Relaxed structures from a DFT study of interstitial Be at the Sb core of the 90° Shockley partial in GaSb (F-43m)

They can include metastable forms and reference structures, such as a clean host or a free molecule. Learned potentials proposed many of the starting structures, and made any amorphous part.

The defect in the dipole's cell (BeGa288Sb288, charge -2), relaxed in r2SCAN:
577
Lattice="21.2393 -21.3152 0.0118 23.7565 21.3152 -0.032 0 0 17.3492" pbc="T T T"
Sb 22.118 -18.211 0.03
Ga 24.59 -17.311 0.025
Sb 24.479 -14.657 0.018
Sb 16.971 -14.641 0.015
Ga 19.479 -13.754 0.021
Ga 26.943 -13.727 0.011
Sb 11.874 -11.127 0.016
Sb 19.441 -11.092 0.016
Sb 26.9 -11.092 0.008
Ga 21.949 -10.209 0.014
Sb 21.979 -7.551 0.017
Sb 29.386 -7.605 0.002
Ga 31.884 -6.817 0.022
Ga 16.978 -6.656 0.008
Ga 24.485 -6.658 0.014
Ga 9.306 -6.625 0.018
Sb 31.892 -4.205 0.04
Sb 39.23 -4.073 -0.006
Sb 9.219 -3.959 0.025
Sb 17.101 -3.994 0.005
Sb 24.597 -4.002 0.022
Ga 4.17 -3.101 0.024
Ga 19.653 -3.115 0.013
Ga 27.104 -3.103 0.018
Sb 20.003 -0.468 0.012
Sb 41.42 -0.472 0.01
Sb 27.356 -0.45 0.025
Ga 22.521 0.449 0.007
Ga 29.861 0.423 0.046
Sb 8.264 3.114 -0.008
Sb 22.835 3.098 0.005
Sb 30.413 3.052 -0.014
Sb 38.347 3.086 -0.002
Sb 15.506 3.235 0.005
Ga 25.358 4.003 0.003
Ga 40.849 4.015 -0.002
Ga 17.983 4.057 0.005
Sb 18.057 6.689 -0.006
Sb 25.488 6.663 -0.002
Ga 35.616 7.481 -0.015
Ga 20.544 7.558 -0.003
Ga 28.008 7.554 -0.005
Sb 20.578 10.201 -0.008
Sb 28.056 10.217 -0.008
Ga 15.613 11.05 -0.02
Ga 23.063 11.103 -0.009
Ga 30.574 11.104 -0.016
Sb 23.039 13.754 -0.014
Sb 30.555 13.772 -0.015
Ga 18.059 14.598 -0.016
Ga 25.527 14.655 -0.01
Sb 25.436 17.31 -0.011
Ga 20.431 18.177 -0.015
Sb 3.835 -0.442 0.119
Ga 8.605 0.433 0.086
Ga 1.315 0.458 0.066
Ga 38.944 0.481 0.106
Ga 14.935 0.677 0.355
Ga 12.652 0.668 1.356
Sb 13.228 -3.87 2.01
Ga 33.526 0.374 1.967
Sb 11.868 3.16 2.031
Ga 35.592 -6.732 2.128
Ga 13.172 -6.562 2.1
Sb 35.589 -4.097 2.097
Sb 37.562 -0.548 2.104
Ga 42.61 0.471 2.149
Sb 34.247 2.968 2.127
Ga 7.03 4.063 2.133
Ga 14.278 4.153 2.137
Ga 31.817 7.508 2.128
Ga 9.416 7.608 2.104
Sb 31.856 10.202 2.141
Sb 19.309 13.716 2.146
Sb 21.691 17.273 2.143
Sb 18.377 -18.208 2.198
Ga 20.866 -17.302 2.201
Sb 20.742 -14.649 2.189
Sb 28.19 -14.613 2.162
Ga 15.634 -13.826 2.182
Ga 23.235 -13.759 2.185
Sb 15.639 -11.132 2.176
Sb 23.194 -11.104 2.182
Sb 30.63 -11.08 2.15
Ga 33.132 -10.257 2.17
Ga 10.617 -10.182 2.184
Ga 18.162 -10.225 2.188
Ga 25.683 -10.2 2.182
Sb 33.124 -7.632 2.187
Sb 10.635 -7.48 2.179
Sb 18.203 -7.549 2.196
Sb 25.709 -7.55 2.183
Ga 20.731 -6.668 2.19
Ga 28.203 -6.664 2.172
Sb 5.468 -3.967 2.203
Sb 20.854 -4.004 2.201
Sb 28.297 -4.011 2.184
Ga 15.855 -3.054 2.153
Ga 23.381 -3.101 2.194
Ga 30.791 -3.13 2.182
Ga 38.044 -3.146 2.16
Ga 7.974 -3.021 2.24
Sb 31.003 -0.469 2.219
Sb 23.661 -0.447 2.214
Ga 18.895 0.438 2.212
Ga 26.187 0.467 2.207
Sb 4.596 3.104 2.184
Sb 19.137 3.095 2.174
Sb 26.592 3.109 2.17
Ga 36.908 3.79 2.157
Ga 21.632 3.995 2.18
Ga 29.157 3.984 2.154
Sb 36.868 6.518 2.159
Sb 21.755 6.652 2.169
Sb 29.268 6.654 2.155
Sb 14.345 6.764 2.163
Ga 16.841 7.565 2.162
Ga 24.254 7.557 2.168
Sb 16.853 10.196 2.152
Sb 24.303 10.216 2.163
Ga 19.335 11.076 2.155
Ga 26.806 11.117 2.162
Sb 26.793 13.779 2.164
Ga 21.78 14.624 2.152
Ga 29.3 14.684 2.162
Ga 24.152 18.189 2.154
Sb 23.855 20.852 2.171
Sb 16.404 -0.436 2.251
Ga 5.111 0.463 2.28
Sb 7.698 -0.355 2.432
Sb 12.67 -0.383 3.883
Ga 12.082 -2.979 4.233
Sb 34.456 -0.649 4.224
Ga 10.667 4.117 4.231
Ga 26.959 -13.75 4.345
Sb 11.871 -11.137 4.348
Sb 26.916 -11.101 4.344
Ga 14.379 -10.186 4.333
Ga 29.398 -10.212 4.325
Sb 29.403 -7.574 4.339
Sb 14.404 -7.487 4.309
Ga 31.891 -6.726 4.34
Sb 31.931 -4.093 4.347
Sb 39.246 -4.107 4.308
Ga 34.411 -3.279 4.303
Sb 41.508 -0.508 4.328
Ga 39.041 0.345 4.292
Sb 38.301 2.964 4.326
Sb 15.427 3.102 4.282
Sb 22.845 3.099 4.35
Sb 30.369 3.093 4.344
Sb 8.204 3.23 4.335
Ga 32.972 3.91 4.306
Ga 17.916 3.976 4.336
Ga 25.369 4.01 4.343
Ga 40.804 3.963 4.33
Sb 18.033 6.63 4.325
Sb 33.054 6.598 4.308
Sb 10.654 6.745 4.255
Sb 25.501 6.672 4.335
Ga 20.52 7.53 4.336
Ga 35.6 7.471 4.321
Ga 13.129 7.606 4.335
Ga 28.024 7.567 4.327
Sb 13.124 10.225 4.336
Sb 20.559 10.183 4.328
Sb 28.081 10.238 4.325
Ga 15.614 11.073 4.309
Ga 23.047 11.087 4.332
Ga 30.606 11.143 4.31
Sb 15.592 13.703 4.287
Sb 23.018 13.742 4.33
Sb 30.622 13.831 4.319
Ga 18.07 14.576 4.314
Ga 25.506 14.64 4.33
Sb 25.402 17.296 4.333
Ga 20.449 18.14 4.317
Sb 22.125 -18.207 4.369
Ga 24.6 -17.302 4.365
Sb 16.944 -14.689 4.351
Sb 24.481 -14.65 4.353
Ga 19.457 -13.784 4.356
Sb 19.431 -11.12 4.351
Ga 21.941 -10.225 4.35
Sb 21.981 -7.565 4.351
Ga 24.484 -6.657 4.35
Ga 16.948 -6.624 4.363
Ga 9.391 -6.509 4.357
Sb 24.606 -4.002 4.355
Sb 17.037 -3.949 4.376
Sb 9.421 -3.797 4.366
Ga 4.127 -3.115 4.361
Ga 19.609 -3.097 4.367
Ga 27.111 -3.097 4.354
Sb 3.772 -0.456 4.376
Sb 19.946 -0.447 4.45
Sb 27.391 -0.445 4.368
Be 36.723 -0.239 4.398
Ga 15.154 0.427 4.403
Ga 1.258 0.456 4.375
Ga 22.479 0.452 4.408
Ga 29.902 0.463 4.415
Ga 8.806 0.667 4.704
Ga 11.083 0.658 5.707
Sb 11.817 3.15 6.378
Ga 9.425 7.59 6.442
Sb 18.35 -18.228 6.537
Ga 20.846 -17.318 6.535
Sb 20.732 -14.66 6.527
Sb 28.186 -14.605 6.527
Ga 15.621 -13.837 6.512
Ga 23.229 -13.765 6.523
Sb 15.636 -11.142 6.496
Sb 23.191 -11.107 6.52
Sb 30.632 -11.089 6.486
Ga 10.617 -10.188 6.515
Ga 18.16 -10.239 6.515
Ga 25.682 -10.199 6.509
Ga 33.117 -10.225 6.505
Sb 18.212 -7.567 6.512
Sb 33.117 -7.601 6.505
Sb 10.633 -7.487 6.522
Sb 25.712 -7.546 6.517
Ga 35.608 -6.778 6.479
Ga 20.737 -6.677 6.518
Ga 28.207 -6.652 6.509
Ga 13.166 -6.567 6.497
Sb 35.61 -4.164 6.475
Sb 5.44 -4.005 6.515
Sb 20.868 -4.016 6.519
Sb 28.307 -4.001 6.52
Sb 13.216 -3.873 6.489
Ga 38.062 -3.244 6.487
Ga 7.933 -3.053 6.513
Ga 23.396 -3.109 6.525
Ga 30.804 -3.119 6.522
Sb 37.767 -0.63 6.526
Sb 23.722 -0.458 6.543
Ga 33.589 0.314 6.519
Ga 26.226 0.471 6.543
Sb 34.2 2.959 6.474
Sb 4.595 3.116 6.523
Sb 19.112 3.086 6.516
Sb 26.589 3.116 6.519
Ga 36.851 3.764 6.478
Ga 14.301 4.013 6.469
Ga 21.623 3.983 6.516
Ga 29.137 4.008 6.516
Ga 7.039 4.075 6.53
Sb 36.86 6.501 6.482
Sb 21.75 6.644 6.508
Sb 14.326 6.662 6.486
Sb 29.26 6.672 6.504
Ga 16.814 7.531 6.484
Ga 24.254 7.542 6.507
Ga 31.801 7.542 6.475
Sb 16.842 10.17 6.473
Sb 24.299 10.202 6.501
Sb 31.848 10.223 6.483
Ga 19.324 11.067 6.496
Ga 26.803 11.094 6.498
Sb 19.298 13.712 6.495
Sb 26.779 13.756 6.495
Ga 21.77 14.629 6.501
Ga 29.284 14.651 6.484
Sb 21.679 17.282 6.507
Ga 24.145 18.199 6.507
Sb 23.848 20.864 6.541
Ga 15.807 -3.012 6.569
Sb 31.055 -0.47 6.582
Sb 7.351 -0.435 6.62
Ga 18.661 0.446 6.615
Ga 42.543 0.442 6.564
Ga 4.876 0.455 6.575
Sb 16.059 -0.351 6.757
Sb 11.078 -0.413 8.21
Sb 14.44 -7.536 8.642
Ga 34.458 -3.157 8.628
Ga 11.715 -3.008 8.557
Sb 34.98 -0.585 8.552
Ga 32.979 3.957 8.635
Ga 10.681 4.097 8.565
Sb 33.049 6.632 8.648
Sb 10.642 6.725 8.61
Ga 13.123 7.579 8.646
Sb 13.116 10.207 8.65
Ga 15.618 11.025 8.644
Sb 15.6 13.646 8.626
Sb 22.122 -18.212 8.704
Ga 24.593 -17.305 8.699
Sb 16.939 -14.677 8.686
Sb 24.485 -14.649 8.691
Ga 19.453 -13.774 8.692
Ga 26.95 -13.71 8.683
Sb 11.874 -11.135 8.683
Sb 19.429 -11.108 8.69
Sb 26.918 -11.07 8.679
Ga 14.391 -10.219 8.666
Ga 21.941 -10.216 8.688
Ga 29.407 -10.192 8.653
Sb 21.979 -7.555 8.693
Sb 29.429 -7.551 8.668
Ga 16.977 -6.659 8.682
Ga 24.488 -6.655 8.69
Ga 31.922 -6.693 8.673
Ga 9.306 -6.627 8.69
Sb 31.992 -4.057 8.671
Sb 39.23 -4.107 8.689
Sb 9.219 -3.961 8.698
Sb 17.103 -3.995 8.681
Sb 24.609 -3.997 8.7
Ga 4.163 -3.105 8.701
Ga 19.654 -3.115 8.694
Ga 27.12 -3.092 8.692
Sb 20.017 -0.467 8.702
Sb 41.296 -0.493 8.713
Sb 27.394 -0.439 8.726
Ga 22.541 0.447 8.712
Ga 29.901 0.47 8.746
Sb 38.265 3.031 8.661
Sb 8.266 3.111 8.666
Sb 22.843 3.098 8.692
Sb 30.382 3.101 8.686
Sb 15.509 3.235 8.68
Ga 25.369 3.997 8.697
Ga 40.789 3.972 8.664
Ga 17.985 4.062 8.678
Sb 18.057 6.695 8.664
Sb 25.493 6.658 8.683
Ga 28.015 7.544 8.685
Ga 35.605 7.471 8.652
Ga 20.543 7.566 8.673
Sb 20.572 10.21 8.669
Sb 28.058 10.209 8.674
Ga 23.06 11.104 8.668
Ga 30.575 11.097 8.663
Sb 23.031 13.756 8.668
Sb 30.556 13.766 8.661
Ga 18.057 14.572 8.669
Ga 25.521 14.652 8.667
Sb 25.427 17.308 8.67
Ga 20.418 18.17 8.675
Sb 3.817 -0.447 8.8
Ga 8.609 0.431 8.76
Ga 38.746 0.407 8.774
Ga 1.29 0.452 8.755
Ga 14.937 0.677 9.029
Ga 12.653 0.667 10.027
Ga 33.64 0.385 10.58
Sb 13.228 -3.868 10.682
Sb 11.868 3.159 10.705
Sb 28.188 -14.612 10.834
Sb 15.643 -11.125 10.847
Sb 30.624 -11.081 10.819
Ga 33.118 -10.252 10.833
Sb 33.11 -7.625 10.838
Ga 35.609 -6.845 10.809
Ga 28.223 -6.65 10.841
Ga 13.173 -6.559 10.77
Sb 35.591 -4.242 10.762
Ga 15.855 -3.052 10.826
Ga 30.836 -3.125 10.839
Ga 42.525 0.45 10.843
Sb 34.243 3.003 10.782
Sb 19.135 3.1 10.849
Ga 36.889 3.815 10.836
Ga 7.03 4.063 10.804
Ga 14.278 4.152 10.81
Sb 36.872 6.536 10.829
Sb 21.753 6.656 10.844
Sb 14.345 6.762 10.837
Ga 31.819 7.527 10.842
Ga 9.413 7.607 10.775
Ga 16.842 7.563 10.836
Ga 24.253 7.559 10.846
Sb 16.853 10.191 10.827
Sb 24.302 10.217 10.84
Sb 31.856 10.214 10.833
Ga 19.331 11.082 10.84
Ga 26.807 11.116 10.84
Sb 19.299 13.723 10.844
Sb 26.792 13.778 10.838
Ga 21.769 14.633 10.834
Ga 29.301 14.681 10.837
Sb 21.672 17.283 10.839
Ga 24.136 18.193 10.834
Sb 23.797 20.852 10.848
Sb 18.365 -18.214 10.857
Ga 20.855 -17.304 10.863
Sb 20.739 -14.649 10.856
Ga 15.637 -13.818 10.857
Ga 23.234 -13.756 10.854
Sb 23.199 -11.1 10.853
Ga 10.621 -10.18 10.854
Ga 18.165 -10.22 10.861
Ga 25.69 -10.193 10.853
Sb 10.637 -7.478 10.85
Sb 18.208 -7.544 10.869
Sb 25.726 -7.541 10.854
Ga 20.737 -6.663 10.864
Sb 5.47 -3.969 10.875
Sb 20.865 -3.999 10.877
Sb 28.331 -3.997 10.851
Ga 38.006 -3.256 10.871
Ga 23.395 -3.095 10.872
Ga 7.975 -3.022 10.912
Sb 31.151 -0.478 10.869
Sb 16.401 -0.435 10.925
Sb 23.715 -0.445 10.916
Ga 18.889 0.444 10.887
Ga 5.115 0.462 10.947
Ga 26.27 0.459 10.934
Sb 4.598 3.103 10.855
Sb 26.61 3.108 10.874
Ga 21.63 4 10.858
Ga 29.174 3.979 10.88
Sb 29.276 6.653 10.86
Sb 37.564 -0.647 11.006
Sb 7.701 -0.356 11.103
Sb 34.954 -0.678 12.578
Sb 12.666 -0.383 12.554
Ga 34.475 -3.265 12.922
Ga 12.082 -2.98 12.906
Ga 10.667 4.117 12.903
Sb 10.652 6.745 12.926
Sb 22.123 -18.203 13.032
Ga 24.599 -17.298 13.032
Sb 16.966 -14.664 13.02
Sb 24.483 -14.646 13.023
Ga 19.473 -13.767 13.025
Ga 26.962 -13.744 13.016
Sb 11.88 -11.113 13.021
Sb 19.444 -11.104 13.022
Sb 26.924 -11.093 13.016
Ga 14.39 -10.168 13.004
Ga 21.953 -10.214 13.021
Ga 29.409 -10.199 12.996
Sb 21.995 -7.554 13.023
Sb 29.427 -7.557 13.009
Sb 14.409 -7.473 12.981
Ga 31.922 -6.697 13.006
Ga 16.953 -6.615 13.035
Ga 24.5 -6.648 13.021
Ga 9.394 -6.51 13.031
Sb 31.969 -4.054 13.023
Sb 24.632 -3.991 13.027
Sb 17.04 -3.942 13.049
Sb 9.422 -3.798 13.038
Ga 4.129 -3.112 13.03
Ga 19.612 -3.092 13.038
Ga 27.146 -3.087 13.024
Sb 3.772 -0.453 13.036
Sb 41.396 -0.467 13.033
Ga 1.259 0.458 13.025
Sb 38.329 3.029 12.988
Sb 15.423 3.102 12.956
Sb 22.843 3.101 13.026
Sb 8.202 3.231 13.008
Ga 33.075 3.908 12.996
Ga 17.91 3.98 13.011
Ga 25.367 4.015 13.027
Ga 40.822 3.989 12.987
Sb 18.028 6.633 13.004
Sb 33.089 6.602 13.01
Sb 25.499 6.676 13.013
Ga 20.516 7.531 13.011
Ga 35.626 7.503 12.995
Ga 13.126 7.609 13.004
Ga 28.022 7.573 13.014
Sb 13.12 10.229 12.999
Sb 20.558 10.183 13.006
Sb 28.082 10.243 13.005
Ga 15.621 11.049 12.998
Ga 23.044 11.091 13.006
Ga 30.606 11.151 12.997
Sb 15.604 13.671 12.986
Sb 23.018 13.745 13.003
Sb 30.623 13.837 12.998
Ga 18.064 14.597 13.021
Ga 25.506 14.644 13.002
Sb 25.404 17.299 13.001
Ga 20.428 18.187 13.008
Sb 39.227 -4.078 13.053
Sb 19.945 -0.442 13.121
Sb 27.558 -0.448 13.093
Ga 15.148 0.428 13.075
Ga 30.161 0.44 13.126
Ga 38.872 0.382 13.069
Ga 22.478 0.453 13.076
Sb 30.465 3.092 13.061
Ga 8.809 0.669 13.374
Ga 11.084 0.66 14.381
Ga 35.293 0.465 14.951
Sb 35.582 -4.163 15.133
Sb 34.514 3.042 15.116
Sb 11.816 3.153 15.053
Ga 14.299 4.017 15.143
Ga 9.425 7.588 15.114
Sb 18.365 -18.209 15.2
Ga 20.856 -17.308 15.203
Sb 20.739 -14.651 15.199
Sb 28.185 -14.605 15.2
Ga 15.696 -13.756 15.185
Ga 23.234 -13.764 15.196
Sb 15.67 -11.084 15.17
Sb 23.191 -11.107 15.193
Sb 30.632 -11.091 15.159
Ga 10.621 -10.183 15.193
Ga 18.19 -10.204 15.188
Ga 25.681 -10.209 15.182
Ga 33.119 -10.231 15.173
Sb 25.705 -7.559 15.191
Sb 33.115 -7.607 15.178
Sb 10.634 -7.484 15.199
Sb 18.228 -7.541 15.185
Ga 35.61 -6.786 15.161
Ga 20.752 -6.662 15.189
Ga 28.201 -6.687 15.182
Ga 13.168 -6.564 15.172
Sb 5.442 -3.998 15.186
Sb 20.877 -4.005 15.187
Sb 28.278 -4.043 15.198
Sb 13.215 -3.871 15.164
Ga 30.774 -3.229 15.232
Ga 7.936 -3.051 15.185
Ga 23.405 -3.102 15.191
Ga 37.981 -3.146 15.205
Ga 15.805 -3.011 15.242
Sb 23.734 -0.454 15.199
Ga 4.879 0.457 15.236
Ga 26.244 0.47 15.183
Ga 42.592 0.463 15.193
Sb 4.591 3.118 15.194
Sb 19.105 3.086 15.188
Sb 26.604 3.117 15.188
Ga 21.614 3.983 15.185
Ga 29.162 4 15.195
Ga 37.039 3.966 15.152
Ga 7.036 4.075 15.202
Sb 21.745 6.643 15.179
Sb 36.945 6.639 15.165
Sb 14.323 6.667 15.158
Sb 29.27 6.668 15.179
Ga 16.813 7.529 15.168
Ga 24.246 7.548 15.178
Ga 31.812 7.537 15.157
Sb 16.843 10.168 15.166
Sb 24.298 10.206 15.171
Sb 31.854 10.221 15.164
Ga 19.325 11.064 15.175
Ga 26.8 11.104 15.17
Sb 19.305 13.709 15.177
Sb 26.781 13.763 15.166
Ga 21.774 14.636 15.173
Ga 29.285 14.66 15.159
Sb 21.687 17.29 15.17
Ga 24.153 18.204 15.175
Sb 23.878 20.87 15.197
Sb 37.767 -0.476 15.304
Sb 7.355 -0.434 15.289
Ga 18.648 0.447 15.281
Sb 31.248 -0.638 15.419
Sb 16.05 -0.35 15.429
Sb 33.869 -0.692 16.841
Sb 11.076 -0.41 16.887
Ga 11.715 -3.006 17.234
Ga 10.68 4.099 17.241
Ga 14.396 -10.214 17.345
Ga 29.388 -10.235 17.332
Sb 14.441 -7.532 17.319
Ga 34.324 -3.288 17.261
Ga 33.051 3.863 17.279
Sb 33.077 6.572 17.296
Sb 10.643 6.728 17.285
Ga 13.124 7.582 17.321
Sb 13.117 10.213 17.325
Sb 15.596 13.681 17.322
